Simulation summary

When ScMnNi4 (F-43m) is calculated with GGA-PBEsol, the formation energy per atom is -0.30 eV atom⁻¹.

When Li3CrO3H3 (R3) is calculated with r²SCAN (remark: doubtful), the electron effective mass is 4.65 m_0.

When RbCo2Se2 (I4/mmm) (on the lattice of CsCo2Se2) is calculated with MS-PBEl (remark: doubtful: it relaxed to a cell whose proportions differ from the given one's by over 8%), the theoretical bandgap is 0.00 eV.

When TiPbSr₂O₆ (P4mm) is calculated with MACE-MPA-0 (machine-learned potential) (remark: doubtful: it relaxed to a cell whose proportions differ from the given one's by over 8%), the bulk elastic modulus is 76 GPa.

When Al₃S₄ (C2/m) is calculated with PET-OMat-S (machine-learned potential), the Voigt–Reuss–Hill shear modulus is 44.75 GPa, the Hill Young's modulus E_H is 108.5 GPa, the VRH Poisson's ratio is 0.212, the polycrystalline longitudinal sound velocity is 6.632 km s⁻¹, the isotropic aggregate V_S is 4.008 km s⁻¹ and the Debye characteristic temperature from elastic data is 505.1 K.

When B2 AuTi (at 2.5 GPa) is calculated with r2SCAN+SOC (remark: doubtful), the net spin moment is 0.54 μB/atom.

We ran GGA-PBEsol on In₃NaP₂Te₂ (P4̄m2) (remark: without LO-TO splitting) and found that its highest phonon wavenumber at q = 0 (without LO–TO splitting) is 307 cm-1.

When Ga₃Cd (Cmmm) is calculated with WC+SOC, the DOS within ~0.2 eV of E_F is 0.366 states/eV per atom.

We ran GGA-PBEsol on SrN (C2/m) and found that its formation energy per atom is -0.64 eV atom⁻¹.

When GeHf₄C₄Sn (I4̄) is calculated with revTPSS, the theoretical bandgap is 0.47 eV.

We ran DFT-LDA on HfTaGe (P4/nmm) and found that its DOS within ~0.2 eV of E_F is 0.355 states/eV per atom.

We ran HSE on LuCaNaH₆ (P6̄) (under biaxial strain of +1.6% in the (112̄0) plane) and found that its theoretical bandgap is 4.15 eV.